{"formula": "EuC10", "sg": "Im-3", "xc": "DFT (r2SCAN)", "mean Bader atomic volume of europium [Å^3]": 20.3, "mean Bader atomic volume of carbon [Å^3]": 8.6}
{"formula": "GaCoPr", "sg": "Pnma", "xc": "DFT (r2SCAN)", "maximum atomic-sphere spin moment excluding 4f moments [Bohr magnetons]": 1.59, "energy of the most stable non-altermagnetic spin configuration with respect to the most stable altermagnetic one [meV per magnetic atom]": -9.1}
{"formula": "Sc6CuS5", "sg": "C2/m", "xc": "DFT (r2SCAN)", "density of electronic states at ε_F [per eV per atom]": 0.36}
{"formula": "BiCo6La12", "sg": "Im-3", "xc": "DFT (r2SCAN)", "mean Bader atomic volume of lanthanum [Å^3]": 28.5, "mean Bader atomic volume of cobalt [Å^3]": 22.8, "mean Bader atomic volume of bismuth [Å^3]": 50.2}